Computed values

1. rhombohedral rubidium chromium telluride (RbCrTe2) in R3m: r2SCAN magnetization μ_0M (r2SCAN) 0.29 T